Computed values

Task: estimate the PET-MAD-S 1.6 (machine-learned potential) result for Ta3MoW4 (space group Cmmm) (remark: without LO-TO splitting).
Answer: highest zone-center phonon 196 cm⁻¹

Task: estimate the DD-RSH-CAM result for Y2ScInN4 (space group Cmmm).
Answer: calculated band gap 2.07 eV

Task: estimate the PBEsol+SOC result for Co6N (space group P-31m).
Answer: magnetic moment 1.26 μB per atom

Task: estimate the r2SCAN result for Li5Cu3 (space group P4/mmm) (on the lattice of Au5Cu3).
Answer: mean distance to the nearest neighbour 2.605 Å and mean distance from the Li site to its 12 nearest neighbours 2.862 Å

Q: What does r2SCAN give for Cu2ZnI4 (space group I-42m)?
A: The lattice constant a is 6.071 Å, the lattice constant c is 11.91 Å, the density is 5.295 g/cm³ and the mean distance to the nearest neighbour is 2.616 Å.

Q: What does r2SCAN give for hcp Ni (space group P6_3/mmc) (+1.5% shear, axes [1-100] and [11-20])?
A: The lowest optical phonon at the zone centre (negative if imaginary) is 108.0 cm⁻¹.

Task: estimate the vdW-DF-cx result for LiVOsSi (space group F-43m).
Answer: formation energy -0.44 eV per atom

Task: estimate the LMBJ result for RaAlInTe4 (space group I222) (uniaxial strain ∥ [100]: -1.2%).
Answer: calculated band gap 1.75 eV